Ag₄Ba₂GeSb₃ (P4̄m2) by r2SCAN+rVV10 -> states at Fermi level with spin-orbit coupling 0.33 per eV per atom
HfPTe (Immm) by DFT-r2SCAN -> states at Fermi level with spin-orbit coupling 0.05 per eV per atom